DFT results

## ZrPb2S3Se3 [P3m1]
r2SCAN+D3(BJ) results
volume: 25.5 Å³/atom

## Pt₅Al intermetallic [P4/mmm]
PET-OMAD-S (machine-learned potential) results
bulk modulus: 240 GPa

## ZnY₂ScC (zinc yttrium scandium carbide) [P4/mmm]
DFT-PBEsol results
bulk modulus: 84 GPa

## CdZn3Te4 [P-4m2], -1.6% biaxial strain in the (001) plane
DFT-PBEsol results
remark: without LO-TO splitting
highest zone-center phonon: 198 cm-1